Q: What does r2SCAN+rVV10 give for a film of Ti3AlN(110) [Pm-3m] on Gd2Sn2O7(110) [Fd-3m] (remark: this method failed a lab check: work of separation)?
A: The ideal work of separation is 3.73 J/m2.

Task: estimate the r2SCAN with HSE06 band edges result for NiAs in contact with ZnS(110) (remark: this method failed a lab check: a barrier's change between two contacts on one III–V crystal; this method failed a lab check: a barrier's change between two nitrides or other such compounds on Si or Ge).
Answer: n-type barrier height 1.58 eV and p-type barrier height 1.78 eV